Computed values

1. Sr2MgWO6 (I4/m, No. 87), ion: Fe3+, site: Mg: a hybrid's calculation of iron's light (HSE06 ΔSCF on r2SCAN+U's structure) Fe³⁺ emission band position 1.15 eV